First-principles data

SevenNet-l3i5 (machine-learned potential) predicts that HfTi3CrN4 (hafnium titanium chromium nitride) (Cm) has a v_t (polycrystal) of 3.799 km s⁻¹ and a θ_D^el of 570.0 K.
r2SCAN meta-GGA predicts that intermetallic La2Ru3CoGa4 (C222) has a cell parameter a of 6.196 angstrom, a cell length b of 6.208 angstrom and a unit-cell edge length c of 9.576 angstrom.
DFT (PBEsol) gives a silver dopant on a magnesium site (AgMg) in chalcopyrite magnesium germanium phosphide (doped with 10% silver) (remark: doubtful) a net spin magnetic moment per cell of 0.295 Bohr magnetons and a maximum local spin moment of 0.036 Bohr magnetons.
r2SCAN+D3(BJ) predicts that a neutral niobium interstitial (Nb_i) in NbTe5 (niobium telluride) (Cmcm) (36-site supercell) has a near-Fermi-level density of states (DOS, window half-width ≈ 0.4 eV) of 0.327 states/eV per atom.